Computed values

We ran r2SCAN+D3(BJ) on a substitutional Hg impurity at the Zn site (Hg_{Zn}) in β-zinc oxalate (on 1 of 6 sublattice sites) and found that its cell length a is 5.444 Å, its lattice parameter b is 5.083 Å, its lattice parameter c is 6.213 Å, its average distance from the dopant site to its 6 nearest neighbors is 2.346 Å and its lattice volume change on a per-atom basis is 3.966 %.

We ran r²SCAN on ScHfIr₂ intermetallic (Immm, no. 71) and found that its cell length a is 4.417 Å, its lattice parameter b is 4.420 Å, its lattice parameter c is 6.960 Å, its density ρ is 14.86 g/cc, its mean nearest-neighbor separation is 2.811 Å and its average nearest-neighbor distance around Sc (CN = 14) is 2.997 Å.

We ran GGA-PBEsol on Mn₄FeAl₅ intermetallic (P4/mmm, no. 123) and found that its cell length a is 2.783 Å and its lattice parameter c is 16.05 Å.

We ran r²SCAN on VFe6Ir (P4/mmm) (remark: doubtful) and found that its cell length a is 4.108 Å and its lattice parameter c is 5.879 Å.

We ran r2SCAN+D3(BJ) on Hf₃S₇TeZr (Pm, no. 6) and found that its cell length a is 6.368 Å, its lattice parameter b is 3.677 Å and its lattice parameter c is 12.17 Å.

We ran r²SCAN on a substitutional Cr impurity at the Ta site (Cr_{Ta}) (6-fold site) in TaN (tantalum mononitride) (P-62m, no. 189) (11.1% Cr doping) and found that its cell length a is 5.185 Å, its lattice parameter c is 2.894 Å and its lattice volume change on a per-atom basis is -1.135 %.

When a substitutional Ag impurity at the Cd site (Ag_{Cd}) (site 4 of 4) in ordered Cd₀.₈Zn₀.₂S (Cm, no. 8) (on 1 of 12 sublattice sites) is calculated with r²SCAN, the cell length a is 7.033 Å, the lattice parameter b is 4.061 Å, the lattice parameter c is 16.98 Å, the average distance from the dopant site to its 4 nearest neighbors is 2.498 Å and the lattice volume change on a per-atom basis is -0.725 %.

We ran r²SCAN on a substitutional Cu impurity at the Co site (Cu_{Co}) in Heusler Co₂GeMn (on 1 of 16 sublattice sites) and found that its cell length a is 5.713 Å, its average distance from the dopant site to its 8 nearest neighbors is 2.529 Å and its lattice volume change on a per-atom basis is 1.455 %.